{"compound": "orthorhombic AlAu14In", "space_group": "Amm2", "method": "r²SCAN", "DOS at EF [per eV per atom]": 0.29}